* LiMoO3 in Imm2: DFT-r2SCAN volume 10.4 Å³/atom
* F2KN3P2 in P-31m: DFT-r2SCAN volume 14.5 Å³/atom
* Zr2TiMoSb2 in P-4m2: DFT-PBEsol volume 19.6 Å³/atom
* Ca2S3Sc in P-3m1: DFT-r2SCAN volume 20.9 Å³/atom
* AuCuTe in Cmcm: r²SCAN+rVV10 volume 22.1 Å³/atom
* Ra3Sn2Te2 in R-3m: vdW-DF3-opt2 volume 42.1 Å³/atom
* HfGe in Cmcm: DFT-PBEsol volume 17.8 Å³/atom
* Ga2Pd in Fm-3m: DFT-r2SCAN volume 17.3 Å³/atom
* V3OsSi4 in R3: DFT-r2SCAN volume 13.0 Å³/atom
* GaRhTh in P-62m: r²SCAN+rVV10 volume 20.1 Å³/atom
* Sr2Mg7As6 in R-3: r²SCAN+rVV10 volume 23.6 Å³/atom
* BiTiS2 in R-3m: DFT-r2SCAN volume 22.1 Å³/atom